Calculated properties

O interstitial at the SiO2/Si0.75Ge0.25(110) interface (Si0.75Ge0.25 strained to Si), Si0.75Ge0.25, 0.3 Å from interface 1, bonding to Si: 2 at charge 0, 2 at charge -2 | HSE06 (remark: one site in one model) | net spin moment of the cell at charge 0: 0.00 μ_B | d(O–Si), shortest bond of the O atom, q = 0: 1.616 Å | IAO charge of the O atom, charge state 0: -0.90 e
wurtzite aluminum nitride, germanium–hydrogen complex (Ge_Al–H_i), charge -1, spin 1/2, about Cs symmetry, nucleus: Al with 4 N at 1.84 to 1.91 Å, 3.3 Å from the atom with the most spin, mean of 2 alike | HSE06 (remark: this charge is never the stable one; rough, as it's sensitive to the k-mesh; the isotropic part lacks core polarization) | principal ²⁷Al hyperfine coupling of smallest magnitude: -5.26 MHz | intermediate-magnitude principal component of A(²⁷Al): -5.96 MHz | largest-magnitude principal value of the ²⁷Al hyperfine tensor: -6.80 MHz
a-GaZnO (Ga:Zn = 1:1), O atom (bonded to 2 Ga and 1 Zn; 2.67 Å from the defect) at an O vacancy (charge 0; the missing O was bonded to 1 Ga and 3 Zn; nearest metals Zn at 1.5 Å, Zn at 1.6 Å, Zn at 1.9 Å, Ga at 1.9 Å and Zn at 3.7 Å) | r2SCAN (remark: not checked against measurements; a learned potential made the glass; with the core hole its sign may differ) | O 1s BE shift (initial state only) vs. mean O BE of the defect-free film: -0.41 eV | initial-state O 1s core-level shift (CLS) from the same atom's binding energy in the pristine structure: 0.33 eV
the reaction Ru(CH3)Cp(CO)2* → RuCp(CO)2* + CH3* on Ru(0001) precovered with 10.1 H per nm², 1.59 nm² cell | rev-vdW-DF2 (remark: the search may have missed a lower arrangement of the layer) | d(Ru–C) at the transition state for the bond being cleaved: 2.49 Å | abs(ν_imag) at the TS, rigid slab: 358 cm-1 | q_Bader(ads) at the TS: -0.76 e | ΔZPE‡ (forward): -0.12 eV